Calculated properties

BiVTe3, two-dimensional structure, lattice fixed to that of BiSbTe3 / GGA-PBE / average nearest-neighbor distance ⟨d_NN⟩: 2.915 Å / z_max − z_min of the atomic positions: 6.569 Å / average distance from the V site to its 6 nearest neighbors: 2.865 Å
Pb4As (I4/mmm), sheared by +1.5% between the [100] and [001] axes / GGA-PBE / average nearest-neighbor distance ⟨d_NN⟩: 3.249 Å / smallest first-neighbour distance of lead: 3.130 Å / longest Pb–neighbour distance in the first coordination sphere: 3.724 Å